| Formula | Symmetry | System | Functional | Remark | Result |
|---|---|---|---|---|---|
| NaZrO3 | #12 | - | r2SCAN+D3(BJ) | doubtful | directionally averaged hole effective mass (harmonic mean) 6.292 mₑ |
| ordered Zr0.25Ti0.75Si | #8 | -1% uniaxial strain parallel to [100] | r2SCAN+D3(BJ) | - | cell volume per atom 15.2 Å³/atom |